{"compound": "trigonal NbWMo", "space_group": "#156", "system": "pressure: 4 GPa", "method": "DFT (r2SCAN)", "ΔV/V0 [%]": -1.494}